Formula  System  Theory  Remark  Initial-state energy relative to the isolated neutral site and gas-phase H2 [eV]
V_O defect in the interface region of a-ZrO2 on a-Al2O3  5.4 Å into the amorphous ZrO2 from interface 1, total charge 0, reaction: the O vacancy + H2 → 2 H on its cations  HISS  one path at one site in one model; the start was held apart, and is no minimum; the H2 is bound to the site; not checked against measurements  0.11